First-principles data

Q: What does r²SCAN give for CuF6FeNa (C2, #5)?
A: The computed least direct gap is 1.39 eV.

Q: What does r²SCAN+rVV10 give for Li2Pt(OH)6 (C2)?
A: The net magnetic moment is 0.00 μB/atom.